First-principles data

Q: What does r2SCAN+rVV10 give for a surface Ga atom (bonded to 3 N, and to F of the adsorbate; 0.2 Å below the adsorbate-free surface's top heavy atom) beside reacted hexafluoroacetylacetone (enol) (split into C5HF6O2 (on Ga and N) and H (on N)) on bare GaN(10$\bar{1}$0) surface (surface concentration Γ = 1.01 nm⁻²) (remark: other products may be lower)?
A: The shortest Ga-N bond distance is 1.87 angstrom, the d$_{max}$(Ga–N) is 1.91 angstrom and the d(Ga–F_ads) is 2.13 angstrom.